Simulation summary

Au8In4Al7 [Pm] | DFT-r2SCAN | heat of formation: -0.33 eV per atom